First-principles data

## gas-phase reaction Zn(C2H5)(dmap) → Zn(C2H5) + dmap, dmap: 1-dimethylamino-2-propoxide
a collision-limit estimate on ωB97M-V//PBE0-D3(BJ) with Lindemann falloff results
remark: not checked against measurements
log k upper limit (base 10, k in s⁻¹) at 300 °C and 100 Pa N2: -16.6

## gas-phase reaction Al(C2H5)2(acac) → Al(C2H5)2 + acac, acac: acetylacetonate
a collision-limit estimate on CCSD(T)//PBE0-D3(BJ) with Lindemann falloff results
remark: not checked against measurements
log k upper limit (base 10, k in s⁻¹) at 300 °C and 100 Pa N2: -30.9

## the gas-phase reaction Si3H8 → SiH3SiH2 + SiH3
a collision-limit estimate on CCSD(T)//PBE0-D3(BJ) with Lindemann falloff results
remark: not checked against measurements
log k upper limit (base 10, k in s⁻¹) at 300 °C and 100 Pa N2: -9.6

## gas-phase reaction Rh(C2H4)2(acac) → Rh(C2H4)2 + acac, acac: acetylacetonate
a collision-limit estimate on r2SCAN-D4//PBE0-D3(BJ) with Lindemann falloff results
remark: not checked against measurements
log k upper limit (base 10, k in s⁻¹) at 300 °C and 100 Pa N2: -12.7

## gas-phase reaction CH2CHC(O)CHCHCCH → CHCCHCHCO + CH2CH
a collision-limit estimate on r2SCAN-D4//PBE0-D3(BJ) with Lindemann falloff results
remark: not checked against measurements
log k upper limit (base 10, k in s⁻¹) at 300 °C and 100 Pa N2: -9.6

## the gas-phase reaction MoOF → MoF + O
a collision-limit estimate on r2SCAN-D4//PBE0-D3(BJ) with Lindemann falloff results
remark: not checked against measurements
log k upper limit (base 10, k in s⁻¹) at 300 °C and 100 Pa N2: -47.4

## gas-phase reaction AlH2(N(CH3)2) → AlH(N(CH3)2) + H
a collision-limit estimate on PBE0-D3(BJ) with Lindemann falloff results
remark: not checked against measurements
log k upper limit (base 10, k in s⁻¹) at 300 °C and 100 Pa N2: -13.8

## gas-phase reaction TaI3 → TaI2 + I
a collision-limit estimate on r2SCAN-D4//PBE0-D3(BJ) with Lindemann falloff results
remark: not checked against measurements; a ground state's spin is unsure
log k upper limit (base 10, k in s⁻¹) at 300 °C and 100 Pa N2: -15.6

## gas-phase reaction cyclo[C(CH3)(SiCl3)CHCHCHCH] → cyclo[C(SiCl3)CHCHCHCH] + CH3
a collision-limit estimate on r2SCAN-D4//PBE0-D3(BJ) with Lindemann falloff results
remark: not checked against measurements
log k upper limit (base 10, k in s⁻¹) at 300 °C and 100 Pa N2: -4.5

## gas-phase reaction CHCCHCCF2 → CHCCCCF2 + H
a collision-limit estimate on ωB97M-V//PBE0-D3(BJ) with Lindemann falloff results
remark: not checked against measurements
log k upper limit (base 10, k in s⁻¹) at 300 °C and 100 Pa N2: -14.7

## gas-phase reaction cyclo[CH(CH3)CH2CH2CH2CH2CH2] → cyclo[CH2CH2CH2CH2CH2CH] + CH3
a collision-limit estimate on ωB97M(2)//PBE0-D3(BJ) with Lindemann falloff results
remark: not checked against measurements
log k upper limit (base 10, k in s⁻¹) at 300 °C and 100 Pa N2: -15.2

## the gas-phase reaction TiF4 → TiF3 + F
a collision-limit estimate on CCSD(T)//PBE0-D3(BJ) with Lindemann falloff results
remark: not checked against measurements
log k upper limit (base 10, k in s⁻¹) at 300 °C and 100 Pa N2: -33.1